Simulation summary

CsRb2AgF4 [Cmcm]; r2SCAN + spin-orbit coupling; valence spin splitting 0.00 meV; valence spin splitting coefficient α 0.00 eV Å; conduction spin splitting 0.00 meV; conduction spin splitting coefficient α 0.00 eV Å
Y6NiI10 [P-1]; r2SCAN + spin-orbit coupling; valence spin splitting 0.00 meV; valence spin splitting coefficient α 0.00 eV Å; conduction spin splitting 0.00 meV; conduction spin splitting coefficient α 0.00 eV Å
Ag2Cu2TiS4 [I-42m]; r2SCAN + spin-orbit coupling; valence spin splitting 17 meV; conduction spin splitting 4 meV
Zn5Se4S [P3m1]; r2SCAN + spin-orbit coupling; valence spin splitting 0.00 meV; conduction spin splitting 0.00 meV
K(H2SeO3)(HSeO3) [P21/c]; r2SCAN + spin-orbit coupling; valence spin splitting 0.00 meV; valence spin splitting coefficient α 0.00 eV Å; conduction spin splitting 0.00 meV; conduction spin splitting coefficient α 0.00 eV Å
C10H18O6 [P21/c]; r2SCAN + spin-orbit coupling; valence spin splitting 0.00 meV; valence spin splitting coefficient α 0.00 eV Å; conduction spin splitting 0.00 meV; conduction spin splitting coefficient α 0.00 eV Å
RbKGeSe2S [C2/m]; r2SCAN + spin-orbit coupling; valence spin splitting 0.00 meV; valence spin splitting coefficient α 0.00 eV Å; conduction spin splitting 0.00 meV; conduction spin splitting coefficient α 0.00 eV Å
KBiGeS3 [P21/m]; r2SCAN + spin-orbit coupling; valence spin splitting 0.00 meV; valence spin splitting coefficient α 0.00 eV Å; conduction spin splitting 0.00 meV; conduction spin splitting coefficient α 0.00 eV Å
In(TeO3)Br [P21/c]; r2SCAN + spin-orbit coupling; valence spin splitting 0.00 meV; valence spin splitting coefficient α 0.00 eV Å; conduction spin splitting 0.00 meV; conduction spin splitting coefficient α 0.00 eV Å
MgNb2O4 [Pbcm]; r2SCAN + spin-orbit coupling; valence spin splitting 0.00 meV; valence spin splitting coefficient α 0.00 eV Å; conduction spin splitting 0.00 meV; conduction spin splitting coefficient α 0.00 eV Å
RbKTeO3 [P321]; r2SCAN + spin-orbit coupling; valence spin splitting 0.00 meV; conduction spin splitting 0.00 meV
Rb4HgP2S8 [P-1]; r2SCAN + spin-orbit coupling; valence spin splitting 0.00 meV; valence spin splitting coefficient α 0.00 eV Å; conduction spin splitting 0.00 meV; conduction spin splitting coefficient α 0.00 eV Å
Ga2O3 [Cmc21]; r2SCAN + spin-orbit coupling; valence spin splitting 0.00 meV; conduction spin splitting 0.00 meV
SrPtO3 [Cmcm]; r2SCAN + spin-orbit coupling; valence spin splitting 0.00 meV; valence spin splitting coefficient α 0.00 eV Å; conduction spin splitting 0.00 meV; conduction spin splitting coefficient α 0.00 eV Å
SrSbO2Cl [Cmcm]; r2SCAN + spin-orbit coupling; valence spin splitting 0.00 meV; valence spin splitting coefficient α 0.00 eV Å; conduction spin splitting 0.00 meV; conduction spin splitting coefficient α 0.00 eV Å
La2O2(O2) [Amm2]; r2SCAN + spin-orbit coupling; valence spin splitting 0.00 meV; conduction spin splitting 2 meV; conduction spin splitting coefficient α 0.08 eV Å
(NH4)2HAsO4 [P21/c]; r2SCAN + spin-orbit coupling; valence spin splitting 0.00 meV; valence spin splitting coefficient α 0.00 eV Å; conduction spin splitting 0.00 meV; conduction spin splitting coefficient α 0.00 eV Å
C5H7Cl3O [P21/c]; r2SCAN + spin-orbit coupling; valence spin splitting 0.00 meV; valence spin splitting coefficient α 0.00 eV Å; conduction spin splitting 0.00 meV; conduction spin splitting coefficient α 0.00 eV Å
C18H16N2O2 [P-1]; r2SCAN + spin-orbit coupling; valence spin splitting 0.00 meV; valence spin splitting coefficient α 0.00 eV Å; conduction spin splitting 0.00 meV; conduction spin splitting coefficient α 0.00 eV Å
Ca2ZnWO6 [C2/m]; r2SCAN + spin-orbit coupling; valence spin splitting 0.00 meV; valence spin splitting coefficient α 0.00 eV Å; conduction spin splitting 0.00 meV; conduction spin splitting coefficient α 0.00 eV Å
GeAsSe [Pnna]; r2SCAN + spin-orbit coupling; valence spin splitting 0.00 meV; valence spin splitting coefficient α 0.00 eV Å; conduction spin splitting 0.00 meV; conduction spin splitting coefficient α 0.00 eV Å
Cs3TlCu2Br8 [P-3m1]; r2SCAN + spin-orbit coupling; valence spin splitting 0.00 meV; valence spin splitting coefficient α 0.00 eV Å; conduction spin splitting 0.00 meV; conduction spin splitting coefficient α 0.00 eV Å
C3H6KNO5 [P21/c]; r2SCAN + spin-orbit coupling; valence spin splitting 0.00 meV; valence spin splitting coefficient α 0.00 eV Å; conduction spin splitting 0.00 meV; conduction spin splitting coefficient α 0.00 eV Å
thortveitite-type Sc2Si2O7; r2SCAN + spin-orbit coupling; valence spin splitting 0.00 meV; valence spin splitting coefficient α 0.00 eV Å; conduction spin splitting 0.00 meV; conduction spin splitting coefficient α 0.00 eV Å
C10H10AgF6N4PS [P21212]; r2SCAN + spin-orbit coupling; valence spin splitting 35 meV; valence spin splitting coefficient α 0.14 eV Å; conduction spin splitting 2 meV
NH4N2SO2F5 [P21/m]; r2SCAN + spin-orbit coupling; valence spin splitting 0.00 meV; valence spin splitting coefficient α 0.00 eV Å; conduction spin splitting 0.00 meV; conduction spin splitting coefficient α 0.00 eV Å
NaLi2SbCl8 [P-1]; r2SCAN + spin-orbit coupling; valence spin splitting 0.00 meV; valence spin splitting coefficient α 0.00 eV Å; conduction spin splitting 0.00 meV; conduction spin splitting coefficient α 0.00 eV Å
Ba3Ge6O12N2 [P-3]; r2SCAN + spin-orbit coupling; valence spin splitting 0.00 meV; valence spin splitting coefficient α 0.00 eV Å; conduction spin splitting 0.00 meV; conduction spin splitting coefficient α 0.00 eV Å
Pb3Zr2TiO9 [Cm]; r2SCAN + spin-orbit coupling; valence spin splitting 12 meV; valence spin splitting coefficient α 0.36 eV Å; conduction spin splitting 15 meV; conduction spin splitting coefficient α 0.34 eV Å
C16H24MgN2O8 [P-1]; r2SCAN + spin-orbit coupling; valence spin splitting 0.00 meV; valence spin splitting coefficient α 0.00 eV Å; conduction spin splitting 0.00 meV; conduction spin splitting coefficient α 0.00 eV Å
1T-SnSe2; r2SCAN + spin-orbit coupling; valence spin splitting 0.00 meV; valence spin splitting coefficient α 0.00 eV Å; conduction spin splitting 0.00 meV; conduction spin splitting coefficient α 0.00 eV Å
Ba3GaO4F [I4/mcm]; r2SCAN + spin-orbit coupling; valence spin splitting 0.00 meV; valence spin splitting coefficient α 0.00 eV Å; conduction spin splitting 0.00 meV; conduction spin splitting coefficient α 0.00 eV Å